Calculated properties

formula, symmetry, method, remark, ΔEf [eV per atom]
Zn₃Cd₃Se₂Te₄, P3m1, DFT (PBEsol), -, -0.41
ZnAlB4, Immm, RPA@r2SCAN, -, 0.09
La₂Ru₂Zn, Immm, DFT (r2SCAN), -, -0.27
CuAlSTe, I2₁2₁2₁, PET-MAD-S 1.6 (machine-learned potential), -, -0.65
SrNiAuAg, R3m, hybrid DFT (HSE06), -, -0.17
PtHgF₆, R-3, r2SCAN+rVV10, -, -1.61
Ta₂NbWRu₂, Cmmm, optB88-vdW, doubtful: it includes the strain energy of another functional's geometry, -0.28
K₃NaN₄Br₂, Cm, hybrid DFT (HSE06), -, -0.67
W₂IrRh₅, Amm2, RPA@r2SCAN, -, -0.31
FrAgCu2Te2, C2/m, DFT (r2SCAN), -, -0.34
MoSi₅Sn₆, P3m1, WC, doubtful: it includes the strain energy of another functional's geometry, 0.42
MgLaGe₂, P4/mmm, optPBE-vdW, -, -0.48
NiAlCu₂, I-4m2, vdW-DF, -, -0.25
CsLi2RhCl6, R-3, DFT (PBEsol), -, -1.48
NaCsSeO₄, I-4, hybrid DFT (HSE06), -, -1.42
ZrTa₂W₃, P4/mmm, DFT (r2SCAN), -, 0.04